Computed values

monoclinic GeAs (C2/m), sheet, 2 layers by r2SCAN+D3(BJ) => mh* (harmonic average over directions) 0.667 m_0
BiSb5Se9, 2D sheet by GGA-PBEsol => theoretical E_gap 0.53 eV
Cu2AgCo (P4/mmm, no. 123), (110) facet, t_film = 5.7 Å by GGA-PBE => net magnetic moment μ 0.44 μ_B/atom
Al4B4N4AsP3 (P-6m2, no. 187) by LDA (remark: doubtful: it includes the strain energy of another functional's geometry) => excess enthalpy over a mechanical mixture of P-6m2 AlBNAs and P-6m2 AlBNP -3.447 meV per atom